Computed values

harmonic transition-state theory on r²SCAN+rVV10//rev-vdW-DF2 predicts that SiHCl* dissociation to SiCl* + H* at the (100) surface of rhodium (remark: the same calculation in rev-vdW-DF2 missed its lab check on barriers; the saddle is mainly another motion than the bond's breaking) has a log10(k_f/s⁻¹) at 200 °C of 8.6, a log10(k_f/s⁻¹) at 300 °C of 9.3, a log10(k_f/s⁻¹) at 400 °C of 9.8 and a log10 of the reverse reaction rate per site in s⁻¹ at unit coverages and 300 °C of -2.8.
RPBE+D4 predicts that zirconium at the coherent interface between copper (111) and bilayer hexagonal BN (one solute atom per 0.66 nm², matched at 1:1 surface cells, rotated by 0°, BN strained by 0.7% and 0.7%) (remark: the same calculation in r2SCAN missed its lab check; an idealized interface, with no sites tried inside the BN; includes a transfer of charge that parted faces wouldn't have) has a Rice-Wang change in work of separation per solute atom, solute on the BN fracture surface (negative if embrittling) of 4.06 eV.
r²SCAN molecular dynamics predicts that the recoil ejection of SiCl from the surface of (100)-oriented Si0.5Ge0.5 (2×1 surface reconstruction, termination of 1 Cl/dimer atom) (kick 25° from the outward normal at a random open azimuth to the group SiCl as a whole, which has 3 Si-Ge bonds to the surface and whose Si lies 2.03 Å below the highest atom, 1.22 nm² cell at 0 K, one trajectory after a recoil of 7.851 eV) has a net rise of the SiCl over the first 12.3 fs of 0.53 Å, a net rise of the SiCl over the first 26.2 fs of 1.04 Å, a net rise of the SiCl over the first 43.06 fs of 1.53 Å, a net rise of the SiCl over the first 63.68 fs of 2.04 Å, a net rise of the SiCl over the first 86.32 fs of 2.55 Å and a net rise of the SiCl over the first 109.57 fs of 3.03 Å.
B3LYP-D4/C-PCM with no outer waters predicts that the uncharged aqueous species [Pt(C2H3O2)(OH)3(H2O)2] (octahedral, singlet, ligand bound by 1 carboxyl O; ligand, in any protonation state: acetate) has an O–H bond length of the H with the most positive partial charge of 0.975 Å, a ZPE correction of 376.0 kJ/mol and a coordination number of platinum of 6.
rev-vdW-DF2 predicts that *AlH(CH3)2 decomposition to *AlH(CH3) + *CH3 over the Al-terminated (100) facet of RuAl already covered by 22.3 Ru adatoms per nm² (1.07 nm² cell) (remark: this method missed its lab check on clean surfaces' barriers; the layer has a lower arrangement that the search missed; the program warned about an electronic state; the layer is metastable; further bonds break past the saddle) has an E_TS(covered) − E_TS(clean), both relative to the gas phase of -2.85 eV.
r²SCAN predicts that Si on C's site near the interface of SiO2 on 4H-SiC(1-100) (1.0 Å into the 4H-SiC from interface 2, at a site bonded to 4 Si) (remark: one site in one model; one charge is only metastable; its rebonding leaves an atom further out short of a bond; the same calculation in HSE06 missed its lab check) has an E_t − E_v (+2/+1), 4H-SiC of -0.47 eV.
LAK on r²SCAN geometries gives an O atom (bonded to 2 In and 1 Ga; 3.97 Å from the defect) at an O vacancy (charge 0; the missing O was bonded to 1 In, 1 Ga and 1 Zn; nearest metals In at 1.8 Å, Ga at 2.5 Å, Zn at 2.6 Å, Zn at 2.7 Å and In at 3.3 Å) in amorphous multicomponent oxide with In, Ga and Zn cations in a mole ratio of 3:2:1 (remark: such values missed their lab check; a learned potential made the glass; it may ionize in a larger cell) an oxygen-17 quadrupolar coupling C_Q of 3.41 MHz.
LAK on r²SCAN geometries gives a Zn atom (bonded to 4 O and 1 H; to 4 O without the defect; 1.83 Å from the defect) at interstitial H (charge -1; as H on metal; nearest metals Zn at 1.5 Å, Zn at 1.8 Å, Zn at 2.1 Å, Zn at 2.7 Å and Zn at 3.1 Å) in In-Zn-O in the amorphous phase (In:Zn at. ratio 1:3) (remark: such values missed their lab check; a learned potential made the glass; usually not the lowest form at this charge) a ⁶⁷Zn NMR quadrupolar coupling parameter C_Q of -18.4 MHz.
ωB97M-V/C-PCM//B3LYP-D4 predicts that the aqueous oxidation of the Si-Si bond of SiH(OSiH3)(SiH3)-SiH3 (a cluster model of silicon's native oxide) by ClO⁻ (3 further explicit waters, etchant at 1 mol/L, one-step oxidation) (remark: this method missed its lab check; only the oxidant's O transfer was searched, and its Cl transfer may be much faster) has an overall free-energy barrier ΔG‡ (25 °C, largest climb from the reactants or any earlier minimum) of 40.9 kJ/mol and a lg(k/s⁻¹) per bond from Eyring theory at 25 °C and c(etchant) = 1 mol/L of 5.6.
HISS + one-dimensional multiphonon theory with HSE06 coupling gives a silicon vacancy defect (Vac_Si) in zircon-type ZrSiO4 (net spin 0 μB at charge -2 and 1 μB at charge -3, in a metastable form at charge -3) (remark: one charge is never the lowest (negative U); the repulsion is overstated; such values missed their lab check badly, and real capture can be far faster) a direct nonradiative multiphonon electron capture cross section at T = 300 K, initial charge state -2 of 4.8e-22 cm².
HSE06 on r²SCAN geometries predicts that a Zn atom (bonded to 4 O at 1.94 to 2.01 Å) in amorphous In-Ga-Zn oxide (In:Ga:Zn = 1:2:1) (defect-free, quenched sample 5) (remark: such values missed their lab check; a learned potential made the glass; the sign means little, as η is near 1) has a ⁶⁷Zn NMR quadrupolar coupling parameter C_Q of -17.5 MHz.
r²SCAN predicts that a manganese interstitial (Mn_i) in lead(II) zirconate (Pbam, No. 55) has a manganese Bader net charge at a total defect charge of -4 of 0.93 e and a manganese Bader net charge at a total defect charge of -5 of 0.45 e.
DLPNO-CCSD(T)/CBS//B3LYP-D4 plus ωB97M-V/SMD solvation gives the cleavage of the Si–O bond by aqueous F⁻ in the SiF3-OSiH3 cluster model of SiO2 (4 further explicit waters, etchant at 1 mol/L, associative path) (remark: this method missed its lab check) an overall free-energy barrier ΔG‡ (25 °C, largest climb from the reactants or any earlier minimum) of 45.7 kJ/mol and a lg(k/s⁻¹) per bond from Eyring theory at 25 °C and c(etchant) = 1 mol/L of 4.8.
HSE06-D3(BJ)//r²SCAN+rVV10 predicts that the reaction O-H* + O-Sn(NMe2)3* → (O)2Sn(NMe2)2* + HNMe2 (later ligand exchange; following O-H* + Sn(NMe2)4 → O-Sn(NMe2)3* + HNMe2; the grafted Sn is bonded to one O of the surface) on α-cristobalite SiO2(101) at a hydroxyl coverage of 4.9 nm⁻² (one OH per silanol Si) (1.63 nm² cell) has a theoretical thin-slab E_g including surface states prior to reaction of 4.55 eV, an energy of the slab's highest occupied state with respect to vacuum prior to reaction of -5.78 eV, a position of the initial slab's lowest empty electronic state relative to E_vac of -1.24 eV, a theoretical E_LUMO − E_HOMO of the thin slab after the step (surface states counted, any volatile product removed) of 4.42 eV, a position of the slab's highest filled level on the vacuum scale following the reaction and release of any volatile product of -6.17 eV and a lowest unoccupied orbital energy of the slab on the vacuum scale after the step, once any gaseous product has left of -1.74 eV.
r²SCAN+rVV10 gives a substrate-free ZrO2 film with a thickness of 8 cation layers, cut parallel to the (101) plane of the polar Pca21 crystal (polar axis c, in-plane lattice relaxed, with areas as cut, bare, faces named by its polarization as cut) (remark: not checked against measurements; the film left that phase as it relaxed, and what it became depends on the search; the k-mesh can miss a band edge) an ionisation energy at the polarisation's negative face of 5.93 eV, a χ (P⁺ surface) of 1.89 eV, an electron affinity of the negative polar surface of 1.89 eV and a theoretical band gap (counting any surface states) of 4.0 eV.
HISS gives Ru on Ti's site in tetragonal SrTiO3 (I4/mcm) (net spin 2 μB at charge +2 and 3 μB at charge +1) (remark: depends on the cell's size; may include a distortion of the host itself; such values missed their lab check) an emission FWHM at 0 K for electron capture in charge state +2 of 0.57 eV.
RPBE+D4 gives P substituting for Ni at the coincidence interface of NiAl(110) with two sheets of graphene (one solute atom per 1.04 nm², matched at 9:20 surface cells, rotated by 30°, graphene strained by 0.8% and -1.2%) (remark: the same calculation in r2SCAN missed its lab check; an idealized interface, with no sites tried inside the graphene) a Rice-Wang change in work of separation per solute atom, solute on the NiAl fracture surface (negative if embrittling) of 0.07 eV.
r²SCAN molecular dynamics predicts that one impact of a neutral 25 eV H atom on monolayer of WSe2 (incident along the normal, on a line that passes 0.51 Å from Se at the top and 1.48 Å from W 1.7 Å below the top, slab at 0 K, depths below the host's highest atom, negative above it) (remark: the pseudopotentials make the closest collision's repulsion too low; one trajectory, not a mean) has a depth of the incident particle at 15.5 fs of -2.97 Å.
harmonic transition-state theory on rev-vdW-DF2 predicts that the reaction MoO2Br2* → MoO2Br* + Br* on Mo(321) precovered with 6.3 Br per nm² (1.11 nm² cell) (remark: this method missed its lab check on clean surfaces' barriers; the saddle has no imaginary mode on a rigid slab; the layer rearranges into a higher form than its reference, and a lower one may exist; may be too fast, as any rise to the separated fragments isn't counted) has a log10 of the reactive uptake coefficient at 300 °C, excluding site blocking by the layer of 0.0.
harmonic transition-state theory on optB88-vdW//rev-vdW-DF2 predicts that dissociation of adsorbed Mo(CO)6 into adsorbed Mo(CO)5 and CO on the Si-terminated (112) surface of tetragonal MoSi2 carrying 6.1 Cl atoms per nm² (1.65 nm² cell) (remark: the same calculation in rev-vdW-DF2 missed its lab check on clean surfaces' barriers; the surface itself rearranges; the search may have missed a lower arrangement of the layer; may include a further rebuilding of the surface; may be too fast, as any rise to the separated fragments isn't counted) has a log10(k_f/s⁻¹) at 200 °C of -2.9, a log10(k_f/s⁻¹) at 300 °C of 0.0, a log10(k_f/s⁻¹) at 400 °C of 2.0 and a log10 of the reactive uptake coefficient at 300 °C, excluding site blocking by the layer of -10.9.
HSE06 on r²SCAN geometries predicts that a Ga atom (bonded to 4 O at 1.80 to 1.90 Å) (the higher in coupling of 2 such) in Ga-Zn-O in the amorphous phase (Ga:Zn at. ratio 2:1) (defect-free, quenched sample 5) (remark: such values missed their lab check; a learned potential made the glass; the sign means little, as η is near 1) has a ⁷¹Ga quadrupolar coupling constant C_Q of 23.2 MHz.
ωB97X-D3(BJ) gives a reaction intermediate of IrCl(CO)3(g) + SiH2Cl2(g) → Ir(SiHCl2)(CO)3(g) + HCl(g) (singlet, whose only reacting bonds are the old Ir-Cl and the new Ir-Si) an entropy relative to the separated reactants at 298 K and 1 bar of -174.0 J/(mol K), an Ir–H bond length (additional bond between the reactants) of 1.61 Å, an Ir–H Mayer BO (additional inter-reactant bond) of 0.77, a Cl–Si bond length (additional bond between the reactants) of 4.78 Å, a Cl–Si Mayer BO (additional inter-reactant bond) of 0.12 and a net Hirshfeld charge on the first reactant moiety of 0.16 e.
r²SCAN predicts that an O atom (bonded to 4 Zn; 3.01 Å from the defect) at interstitial H (charge -1; as H on metal; nearest metals Zn at 1.7 Å, Zn at 1.8 Å, Zn at 2.8 Å, Zn at 3.1 Å and In at 3.5 Å) in In-Zn-O in the amorphous phase (In:Zn at. ratio 1:1) (remark: not checked against measurements; a learned potential made the glass; usually not the lowest form at this charge; without the cell's charged background, about 0.2 eV higher per unit of positive charge; with the core hole its sign may differ) has an O 1s BE shift (initial state only) vs. mean O BE of the defect-free film of 0.27 eV and an initial-state contribution to the O 1s binding energy shift, referenced to the same atom with no defect present of -0.14 eV.
binary-encounter-Bethe (BEB) theory on G0W0 levels//ωB97X-D3(BJ) gives gaseous CHCl (name: chloromethylene) (remark: not checked against measurements; a ground state's spin is unsure) a total ionization cross section at an incident electron energy of 10 eV of 0.0201 Å², a total ionization cross section at an incident electron energy of 12 eV of 0.293 Å², a total ionization cross section at an incident electron energy of 15 eV of 0.847 Å², a total ionization cross section at an incident electron energy of 20 eV of 2.16 Å², a total ionization cross section at an incident electron energy of 30 eV of 4.02 Å² and a total ionization cross section at an incident electron energy of 50 eV of 5.52 Å².
r²SCAN+rVV10 predicts that a Si atom (in SiH2; bonded to 2 H, and to 2 O of the surface) of the adsorbed product of the step O-H* + O-SiH3* → (O)2SiH2* + H2 (earlier: SiH3(NiPr2) binds at O-H and loses NiPr2 as HNiPr2) on hydroxylated α-Al2O3(0001) slab carrying 15.3 bridging OH groups per square nanometer of surface (coverage 0.73 per nm²) (remark: the product may have lower forms) has a min. Si-H bond distance of 1.49 Å, a max. Si-H bond distance of 1.50 Å, a distance from Si to the nearest surface O atom of 1.63 Å, a d_max(Si–O) to the surface of 1.64 Å and a perpendicular height above the outermost heavy atom of the adsorbate-free substrate of 0.9 Å.
r²SCAN gives an In atom (neighbours O at 2.03, 2.07, 2.14, 2.21 and 2.28 Å; nearest metal In at 3.08 Å; 2.16 Å from the defect) at an O vacancy (charge +2; the missing O was bonded to 4 In; nearest metals In at 2.1 Å, In at 2.2 Å, In at 2.5 Å, In at 2.6 Å and Zn at 3.4 Å) in amorphous multicomponent oxide with In, Ga and Zn cations in a mole ratio of 10:1:1 (remark: such values missed their lab check, which had only other elements; a learned potential made the glass) a ¹¹⁵In NQCC (C_Q) of -322 MHz and an EFG tensor asymmetry of 0.67.
RPBE//rev-vdW-DF2 predicts that the reaction Si3H8* + F* → SiH3SiH2SiH2* + HF* on Si-terminated MnP-type RhSi(011) (axes b < a < c) precovered with 10.1 F per nm² (1.58 nm² cell) (remark: the surface itself rearranges; the layer rearranges into a lower form than its reference; the layer has a lower arrangement that the search missed; may include a further rebuilding of the surface; only an estimate, as no saddle converged) has an E_a relative to separately adsorbed reactants of 2.42 eV.
HSE06 predicts that an O vacancy with one H 2.3 Å away (charge 0; as H on metal; the missing O was bonded to 1 Ga and 2 Zn; the metals nearest to the vacant site are Ga at 1.6 Å, Zn at 2.0 Å, Zn at 2.7 Å, Ga at 3.0 Å and Ga at 3.7 Å) in reduced-density amorphous InGaZnO4 (ρ = 5.53 g cm⁻³) (remark: not checked against measurements; a learned potential made the glass; the structure isn't a minimum in HSE06; it may ionize in a larger cell) has a ΔE vs. the mean of the q+1 and q−1 charge states (state q never stable if ΔE > 0) of 1.21 eV.
PBEsol ΔSCF on r²SCAN+rVV10 geometries predicts that a Si atom (in Cl5Si2; bonded to 2 Cl and Si, and to S of the surface) of the adsorbed product of the step S-H* + Si2Cl6 → S-Si(SiCl3)Cl2* + HCl (SiCl3 = trichlorosilyl) on zinc-blende ZnS(110), with one H2S for each top Zn, a third of them split into SH and H (coverage 0.82 per nm²) (remark: its lab check passed, but had no case like this; the surface is metastable, as it has a lower form; the product may have lower forms) has a Si 2p3/2 BE (vs. E_vac of the adsorbate-free surface, one-point calibration to experiment) of 106.83 eV.
HSE06 on r²SCAN geometries gives an O atom (bonded to 3 In and 1 Ga at 2.04 to 2.34 Å) in In-Ga-O in the amorphous phase (In:Ga at. ratio 2:1) (defect-free, quenched sample 5) (remark: such values missed their lab check; a learned potential made the glass) an oxygen-17 quadrupolar coupling C_Q of 3.05 MHz.
LAK with a full core hole on r²SCAN geometries gives the O atom (of those within 4 Å) whose 1s level changes most at an O vacancy (charge +2) in amorphous multicomponent oxide with In, Ga and Zn cations in a mole ratio of 1:1:4 (remark: such values missed their lab check; a learned potential made the glass; some sites include a lasting rearrangement of the glass) a mean O K-edge absorption onset over the 4 sites bonded to 4 Zn (cross-section threshold 0.25 Mb, 1 eV broadening, calibrated to the measured ZnO peak) of 531.75 eV, a spectral center of mass of the oxygen K-edge XAS within 528–548 eV, after 1 eV broadening and alignment to the measured ZnO peak, mean over 24 sites of 538.39 eV, a centre of gravity of the oxygen K-edge X-ray absorption from 528 to 548 eV, with 1 eV broadening and the energy scale set by the measured ZnO peak, smallest of 24 site values of 537.79 eV, a max E_centroid across 24 sites for O K-edge XAS (528–548 eV, 1 eV broadening, calibrated on the measured ZnO peak) of 538.83 eV, a 1σ(E_centroid) for O K-edge XAS over 24 sites of 0.23 eV and a center of gravity of the O K-edge absorption between 528 and 548 eV, averaged over the 4 sites with 1 Ga and 3 Zn nearest neighbors (1 eV broadening, calibrated against the experimental ZnO peak) of 538.46 eV.
HSE06 on r²SCAN geometries gives an O atom (bonded to 2 Ga and 1 Zn; 3.85 Å from the defect) at an O vacancy with one H 4.3 Å away (charge -1; as H on metal; the missing O was bonded to 2 In and 2 Zn; the metals nearest to the vacant site are In at 1.7 Å, Zn at 1.9 Å, Zn at 2.0 Å, Zn at 2.6 Å and Zn at 3.3 Å) in amorphous multicomponent oxide with In, Ga and Zn cations in a mole ratio of 1:1:2 (remark: such values missed their lab check; a learned potential made the glass; it may ionize in a larger cell; metals trap two of the electrons, and in HSE06 such forms are almost never as stable as charge +1; includes a lasting rearrangement of the glass) an oxygen-17 quadrupolar coupling C_Q of -4.44 MHz.